DFT results

Within PBEsol, Si: the Si(001) surface with 1 B, 1 P and 1 H added, and 1 Si removed, structure 25a201 is found to have an E_rel (start = 0) of -1.32 eV.